Simulation summary

Crystal & Symmetry & Theory & Formation energy [eV per atom] & experimental value \\
\hline
Ca$_2$FeMo$_3$O$_{12}$ & I4$_1$/a & DFT (r2SCAN) & -2.43 & - \\
GdLu$_3$O$_6$ & R3 & hybrid DFT (HSE06) & -3.60 & - \\
BeV$_2$O$_4$ & P2$_1$/c & r2SCAN+U & -2.66 & - \\
Hf$_2$CH$_2$ & P-3m1 & DFT (r2SCAN) & -0.90 & - \\
Y$_2$Zr$_2$O$_7$ pyrochlore & - & r2SCAN0 & -3.86 & Y2Zr2O7 (Fm-3m): formation enthalpy = -985.18 kcal/mol (298 K) \\
PaTe$_5$ & Cmcm & rev-vdW-DF2 & -0.42 & - \\
BaRuIrB$_2$ & I-4m2 & DFT (r2SCAN) & -0.51 & - \\
Li$_2$Ag$_4$Te$_3$ & P3m1 & r2SCAN+D4 & -0.42 & - \\